DFT results

Crystal, Symmetry, Method, Result
PrMo2Si2C, P4/mmm, DFT (r2SCAN), mean Bader basin volume (Pr) 19.1 Å³; mean Bader basin volume (Mo) 15.0 Å³; mean Bader basin volume (Si) 18.5 Å³; mean Bader basin volume (C) 11.0 Å³
BaCuAgAs2, I-4m2, DFT (r2SCAN), mean Bader basin volume (Ba) 25.4 Å³; mean Bader basin volume (Cu) 15.8 Å³; mean Bader basin volume (Ag) 19.7 Å³; mean Bader basin volume (As) 24.5 Å³
IrPd3Al4, P4/mmm, DFT (r2SCAN), mean Bader basin volume (Ir) 24.3 Å³; mean Bader basin volume (Pd) 21.4 Å³; mean Bader basin volume (Al) 5.9 Å³
Ti4ZnGa5, P4/m, DFT (r2SCAN), mean Bader basin volume (Ti) 11.7 Å³; mean Bader basin volume (Zn) 17.1 Å³; mean Bader basin volume (Ga) 18.1 Å³